Computed values

| Formula | System | Theory | Remark | Bader charge of the reacting F at the TS [e] | Bader charge of the reacting H at the TS [e] |
|---|---|---|---|---|---|
| α-AlF3(01-12) (CN = 5 site) | ligand transfer F* + AlH(CH3)2 → H* + AlF(CH3)2, which hands H to a top Al atom (originally bonded to 5 F), surface unit cell of 1.92 nm² | r2SCAN+rVV10 | the saddle may be that of another motion | -0.87 | -0.77 |